Simulation summary

r²SCAN predicts that ZnGe7As2 (space group I-4m2) has a shear modulus of 49 GPa and a Young's modulus of 119 GPa.